Simulation summary

DD-PBE0 on HSE06 geometries gives Au at the Si position (AuSi) in 4H-carborundum (space group No. 186) (4H polytype, charge -2, spin 1/2, on the hexagonal site of Si, about Cs symmetry, nucleus: Au with 4 C at 2.14 to 2.17 Å, part of the defect and with the most spin) (remark: transition-metal guests' couplings missed their lab check; the orbital term is left out, and may be large) an isotropic hyperfine parameter a for ¹⁹⁷Au of -54.5 MHz and a gold-197 anisotropic hf parameter b (A∥ = a + 2b) of 20.2 MHz.
r2SCAN on HSE06 geometries predicts that Au at the Ga position (AuGa) in beta-gallia (space group No. 12) (charge -1, spin 1/2, on the Ga site with 6 O at a mean 2.00 Å, about C1 symmetry, nucleus: Au with 5 O at 2.09 to 2.42 Å, part of the defect and with the most spin) (remark: transition-metal guests' couplings missed their lab check; the orbital term is left out, and may be large) has an isotropic hyperfine parameter a for ¹⁹⁷Au of -183 MHz and a gold-197 anisotropic hf parameter b (A∥ = a + 2b) of -25.0 MHz.
HSE predicts that a Se–Au defect pair (SeSi–AuSi) in diamond cubic elemental silicon (space group No. 227) (charge 0, spin 1/2, about Cs symmetry, nucleus: Au with 3 Si at 2.35 to 2.37 Å and 1 Se at 2.76 Å, part of the defect and with the most spin) (remark: transition-metal guests' couplings missed their lab check; sensitive to the k-mesh; the orbital term is left out, and may be large) has an isotropic hyperfine parameter a for ¹⁹⁷Au of -45.6 MHz and a gold-197 anisotropic hf parameter b (A∥ = a + 2b) of 20.8 MHz.
PBEsol on HSE06 geometries predicts that Au on a lattice site (AuC) in carbon (C) (space group No. 227) (charge -1, spin 1, about C3v symmetry, nucleus: Au with 6 C at 1.89 to 2.54 Å, part of the defect and with the most spin) (remark: transition-metal guests' couplings missed their lab check; the orbital term is left out, and may be large) has an isotropic hyperfine parameter a for ¹⁹⁷Au of -31.0 MHz and a gold-197 anisotropic hf parameter b (A∥ = a + 2b) of -17.6 MHz.
DD-PBE0 on HSE06 geometries gives Au at an interstitial site (Au<sub>i</sub>) in corundum (aluminium oxide) (charge 0, spin 1/2, about C1 symmetry, nucleus: Au with 3 O at 2.13 to 2.23 Å and 4 Al at 2.28 to 2.41 Å, part of the defect and with the most spin) (remark: transition-metal guests' couplings missed their lab check; this charge is never the stable one) an isotropic hyperfine parameter a for ¹⁹⁷Au of 1886 MHz and a gold-197 anisotropic hf parameter b (A∥ = a + 2b) of 2.73 MHz.